DFT results

crystal, space group, functional, result
SmGa, Cmcm, r²SCAN, shortest Ga–Ga distance 2.61 Å; shortest Sm–Ga distance 3.12 Å
Sc2MgB6, P6/mmm, r²SCAN, shortest B–B distance 1.78 Å; shortest Sc–B distance 2.51 Å; shortest Mg–B distance 2.52 Å
K₂CdBr₃Cl, Immm, r2SCAN+rVV10, shortest Cd–Cl distance 2.59 Å; shortest Cd–Br distance 2.70 Å; shortest K–Br distance 3.21 Å
Ag3Cl2F, Cmc21, r²SCAN, shortest Ag–F distance 2.35 Å; shortest Ag–Cl distance 2.67 Å
Cr₂CoIr, P4/mmm, r²SCAN, shortest Co–Ir distance 2.59 Å; shortest Cr–Cr distance 2.59 Å
RbTlY2S4, P-6m2, r2SCAN+rVV10, shortest Y–S distance 2.75 Å; shortest Tl–S distance 3.22 Å; shortest Rb–S distance 3.29 Å
Na₂ScSbS₄, Imma, r²SCAN, shortest Sc–S distance 2.62 Å; shortest Sb–S distance 2.73 Å; shortest Na–S distance 2.81 Å
Ca₁₁Au₄In₉, Cmmm, r²SCAN, shortest Ca–Au distance 2.96 Å; shortest In–In distance 3.05 Å; shortest Au–In distance 3.07 Å; shortest Ca–In distance 3.29 Å
CsMnP₂Se₇, C2, r2SCAN+rVV10, shortest P–Se distance 2.17 Å; shortest Mn–Se distance 2.54 Å; shortest Cs–Se distance 3.57 Å
RbTlIn₂Br₈, I4̄, r2SCAN+rVV10, shortest In–Br distance 2.53 Å; shortest Tl–Br distance 3.36 Å; shortest Rb–Br distance 3.42 Å
AgCd2PuO6, R3, r2SCAN+U, shortest Pu–O distance 2.02 Å; shortest Cd–O distance 2.22 Å; shortest Ag–O distance 2.30 Å
C₁₀H₁₀ClN₃O₂S, Cc, r2SCAN+rVV10, shortest H–N distance 1.02 Å; shortest C–H distance 1.08 Å; shortest C–N distance 1.33 Å; shortest C–C distance 1.39 Å; shortest O–S distance 1.44 Å; shortest C–Cl distance 1.69 Å